Calculations on the (10-2) surface of MoSbOF9 (P21/c) (ending in F over F, from the bulk band edges) with DFT-HSE06 yield an electron affinity of 5.77 eV.

Calculations on a neutral silver vacancy defect (Vac_Ag) in Ag3PSe4 (Pmn2_1) (Wyck. 4b, frac. coords. 0.2 0.28 0.38, Ag-rich environment) with DFT-r2SCAN yield a unrelaxed formation energy of 0.79 eV.

Calculations on the Mg3CdSe4(210) surface (P-43m) (a half layer of MgCd termination above 2 Se) with r2SCAN+rVV10 yield a filled surface states above valence top of 0.35 eV and a tensile surface stress averaged over directions of 0.5 N/m.

With r2SCAN with HSE06 band edges, we obtain for antimony at the tin position (Sb_Sn) in copper cadmium tin sulfide (Pmn2_1) (at the allowed chemical potentials that minimize its formation energy) a formation energy with Fermi level in mid gap of 0.88 eV.

With r2SCAN with HSE06 band edges, we obtain for potassium at the cesium position (K_Cs) in cesium nitrite (P3_121) a transition level above valence band (+1/0) of 1.45 eV and a transition level below conduction band (+1/0) of 2.84 eV.

With DFT-r2SCAN, we obtain for strontium zinc tantalate (P-3m1) a calculated least direct gap with spin-orbit coupling of 4.03 eV.

Calculations on a neutral oxygen vacancy defect (Vac_O) in barium dititanate (Pnma) (4c position, (x, y, z) = (0.1, 0.25, 0.92), oxygen-rich environment) with DFT-r2SCAN yield a unrelaxed formation energy of 6.35 eV and a change of net moment of 1.9 μB.

Calculations on Mg_i migration in MgZn3Se4 (P-43m) (ion charge: 2, path: the easiest) with r2SCAN on a learned potential's paths yield a migration barrier of 0.80 eV.

With DFT-HSE06, we obtain for S on As's site in InAsS3 (Pnma) (remark: further charges may be stable) a transition level above valence band (+1/-1) of 0.78 eV and a transition level below conduction band (+1/-1) of 0.88 eV.

With PBE0, we obtain for a complex of interstitial hydrogen and zirconium at the scandium position (H_i–Zr_Sc) in cubic scandium oxide (Ia-3) a transition level above valence band (+2/0) of 3.83 eV and a transition level above valence band (0/-2) of 5.87 eV.

Calculations on the perovskite scandium chromite(100) surface (2 O termination above ScO, from the bulk band edges) with r2SCAN+U yield an ionization energy of 5.60 eV.

Calculations on Ge on Si's site next to Ge on Si's site in 4H-SiC (P63mc) with DFT-HSE06 yield a binding energy (positive if they attract) (Fermi level at the valence band's top) of -0.03 eV, a binding energy (positive if they attract) (Fermi level at mid-gap) of -0.03 eV, a binding energy (positive if they attract) (Fermi level at the conduction band's bottom) of -0.03 eV and a binding energy (positive if they attract) (between neutral defects) of -0.03 eV.

Calculations on zirconium at the scandium position (Zr_Sc) in ScSbTe3 (Pnma) (at the allowed chemical potentials that minimize its formation energy) with r2SCAN+rVV10 with HSE06 band edges yield a formation energy with Fermi level in mid gap of 0.34 eV.

With DFT-r2SCAN, we obtain for the (010) surface of Zr2Ga3 (Fdd2) (ending in half a plane of Ga over Zr) a work function of 3.87 eV.

Calculations on a barium vacancy defect (Vac_Ba) in double perovskite Ba2TmNbO6 with DFT-HSE06 (remark: 4f levels left out) yield a transition level above valence band (0/-2) of 0.66 eV and a transition level below conduction band (0/-2) of 3.84 eV.

With r2SCAN+rVV10, we obtain for the Ca3MgTe4(110) surface (P4/mmm) (Ca3MgTe4 termination above Ca3MgTe4) a calculated gap at face of 1.84 eV.

Calculations on Na_i migration in strontium titanate (tetragonal, +1 charge state) with DFT-r2SCAN (remark: this method missed its lab check) yield a migration barrier (in all three dimensions) of 0.93 eV.

Calculations on a complex of aluminum at the zirconium position and aluminum at the zirconium position (Al_Zr–Al_Zr) in HZO (Pc) (ordered alloy) with DFT-HSE06 yield a metastable transition level above valence band (-1/-2) of 1.33 eV and a metastable transition level below conduction band (-1/-2) of 4.26 eV.

Calculations on a complex of interstitial fluorine and tin at the gallium position (F_i–Sn_Ga) in IGZO (P2/m) (ordered alloy) with DFT-HSE06 (remark: F_i can rearrange into a lower defect) yield a binding energy (positive if they attract) (Sn_Ga(+1) + F_i(0) → Sn_Ga–F_i(+1)) of 0.58 eV and a binding energy (positive if they attract) (Sn_Ga(+1) + F_i(-1) → Sn_Ga–F_i(0)) of 0.88 eV.

Calculations on Cu2VSe4 (P-42m) with r2SCAN+rVV10 yield a calculated layer band gap of 0.00 eV.

With DFT-r2SCAN, we obtain for the Cu_Mg + Mg_Cu antisite pair in Cu2MgO3 (Pmmn) (charge: 0) an energy to exchange two nearby atoms of 0.82 eV.

Calculations on natrotantite (Na2Ta4O11) with r2SCAN with HSE06 band edges yield a p type limit above valence band of 1.71 eV and a n type limit below conduction band of 0.43 eV.

With r2SCAN with HSE06 band edges, we obtain for N on O's site in Ba2SrWO6 (C2/m) (site 8j at 0.04 0.27 0.32) a transition level above valence band (+3/+2) of 0.72 eV, a transition level below conduction band (+3/+2) of 3.58 eV, a transition level above valence band (+2/+1) of 1.81 eV, a transition level below conduction band (+2/+1) of 2.49 eV, a transition level above valence band (+1/-1) of 2.02 eV and a transition level below conduction band (+1/-1) of 2.28 eV.

Calculations on C4H8CaO10P2 (P2/c) with DFT-HSE06 yield a calculated layer band gap of 7.02 eV.

Experiment gives CdS (P63mc) an electron affinity of 4.5 eV (approximate value). With DFT-HSE06, we obtain for the (10-14) surface of CdS (R3m) (ending in S over Cd, from the bulk band edges) an electron affinity of 4.14 eV.

With DFT-r2SCAN, we obtain for the (10-11) surface of ThFe5 (P6/mmm) (ending in ThFe2 over Fe) a work function of 3.30 eV.

Calculations on the Y5Ni2Bi(110) surface (I4/mcm) (2 Y termination above Ni) with DFT-r2SCAN yield a work function of 3.01 eV.

With DFT-r2SCAN, we obtain for the (101) surface of MnCu3 (I4/mmm) (ending in half a plane of Cu over Mn and, on the other side, ending in half a plane of Cu over Cu and Cu) a mean surface energy of 1.87 J/m² and a mean tensile surface stress averaged over directions of 1.4 N/m.

Calculations on a random alloy of Hg0.114Zn0.886Se (F-43m) with r2SCAN+rVV10 yield an energy of formation of -0.75 eV/atom.

Calculations on vanadium at the magnesium position in Rb2Mg5As4 (Cmcm) (Wyckoff site 8f, x = 0, y = 0.36, z = 0.61) with DD-RSH-CAM yield a transition level below conduction band (+1/0) of 1.85 eV.

Calculations on a tellurium vacancy defect (Vac_Te) in Ag2InAlTe4 (I-4) with r2SCAN+rVV10 with HSE06 band edges yield a transition level above valence band (+2/0) of 0.25 eV, a transition level below conduction band (+2/0) of 1.27 eV, a transition level above valence band (0/-1) of 0.83 eV, a transition level below conduction band (0/-1) of 0.69 eV, a transition level above valence band (-1/-2) of 1.22 eV and a transition level below conduction band (-1/-2) of 0.30 eV.

Calculations on a random solid solution of In0.25Mn0.75Pd3 (I4/mmm) with DFT-r2SCAN yield a mixing energy of 6.5 meV/atom, an interaction parameter of 0.139 eV per shared site, a density of 10.66 g/cm³ and a volume above Vegard's law of 0.1 %.